compound; symmetry; case; theory; theoretical bandgap energy [eV]
Y6InBiO2; Fm-3m, cubic; under uniaxial strain of +1% in the [110] direction; sX-LDA; 0.0
LuSF; P4/nmm; -; vdW-DF-cx; 1.2